{"compound": "a Si dangling bond (backed by three C) near the interface of SiO2 on 4H-SiC(11-20)", "system": "0.8 Å into the 4H-SiC from interface 2", "method": "TASK", "remark": "one site in one model; the same calculation in HSE06 failed its lab check", "thermodynamic charge-state transition energy (+1/0) measured from the valence band top of 4H-SiC [eV]": 1.42, "thermodynamic charge-state transition energy (0/-1) measured from the valence band top of 4H-SiC [eV]": 2.84}